First-principles data

When an H atom (neighbours Ga at 1.55 Å (which has 3 O); nearest O at 2.69 and 2.71 Å) at an O vacancy holding one H (charge 0; as H on metal; the missing O was bonded to 2 In and 1 Ga; nearest metals Ga at 2.0 Å, In at 2.3 Å, In at 2.9 Å, Ga at 3.0 Å and In at 3.5 Å) in reduced-density amorphous InGaZnO4 (ρ = 5.24 g cm⁻³) is calculated with LAK on r²SCAN geometries (remark: a learned potential made the glass; it may ionize in a larger cell; this form is never the stable one in HSE06), the s contribution to the local spin moment in the PAW sphere is 0.002 electrons.